First-principles data

Task: estimate the PET-OMAD-S (machine-learned potential) result for the (11-20) surface of CaSrF4 [R-3m] (4.0 Å film).
Answer: surface energy per unit area 0.50 J/m²

Q: What does PBE give for the Fe₂CoPd (110) surface [No. 123] (3.8 Å thick) (remark: doubtful: it includes the strain energy of another functional's geometry)?
A: The surface energy per unit area is 2.19 J/m².

Task: estimate the PET-OMat-S (machine-learned potential) result for the ordered Hf₀.₅Zr₀.₅Si (100) surface [No. 14] (12.2 Å thick).
Answer: surface energy per unit area 1.91 J/m²

Q: What does revPBE+D3(BJ) give for the HInO₂ (100) surface [No. 31] (6.5 Å thick) (remark: doubtful: it includes the strain energy of another functional's geometry)?
A: The surface energy per unit area is 1.42 J/m².

Q: What does r2SCAN+rVV10 give for the (10-10) surface of MoRuP [P-62m] (5.2 Å film) (remark: doubtful: it includes the strain energy of another functional's geometry)?
A: The surface energy per unit area is 2.94 J/m².

Task: estimate the PBE result for the Ag₃Sn (100) surface [No. 59] (9.6 Å thick) (remark: doubtful: it includes the strain energy of another functional's geometry).
Answer: surface energy per unit area 0.48 J/m²

Q: What does PET-MAD-S 1.6 (machine-learned potential) give for the PtPdSi₂ (100) surface [No. 31] (7.1 Å thick)?
A: The surface energy per unit area is 1.54 J/m².

Task: estimate the PBEsol result for the CuAl₃ (111) surface [No. 221] (9.0 Å thick).
Answer: surface energy per unit area 0.89 J/m²

Q: What does PBEsol give for the (010) surface of MnP-type PdGe [Pnma] (5.3 Å film)?
A: The surface energy per unit area is 1.31 J/m².

Task: estimate the PBEsol result for the (10-10) surface of PbSi5C6 [P31m] (4.8 Å film) (remark: doubtful: it includes the strain energy of another functional's geometry).
Answer: surface energy per unit area 2.73 J/m²

Task: estimate the MACE-MPA-0 (machine-learned potential) result for the fcc Al (111) surface (9.3 Å thick).
Answer: surface energy per unit area 0.78 J/m²
Experiment gives Al (Fm-3m) a mean surface energy of 0.98 J/m² (solid-vapor surface).

Q: What does PW91 give for the (111) surface of Co [Fm-3m] (4.1 Å film) (remark: doubtful: it includes the strain energy of another functional's geometry)?
A: The surface energy per unit area is 2.02 J/m².
Experiment gives Co (Fm-3m) a mean surface energy of 2.282 J/m² (high temperature, near melting point).

Task: estimate the PW91 result for the ScIn₂Cu₃O₆ (010) surface [No. 12] (14.8 Å thick) (remark: doubtful: it includes the strain energy of another functional's geometry).
Answer: surface energy per unit area 0.94 J/m²

Task: estimate the PBE result for the (001) surface of rock-salt GaN [Fm-3m] (12.8 Å film).
Answer: surface energy per unit area 0.84 J/m²

Q: What does PBEsol give for the (110) surface of WMo2 [I4/mmm] (11.1 Å film)?
A: The surface energy per unit area is 3.28 J/m².

Q: What does PBE give for the TiNbGe₄ (110) surface [No. 22] (6.6 Å thick)?
A: The surface energy per unit area is 1.30 J/m².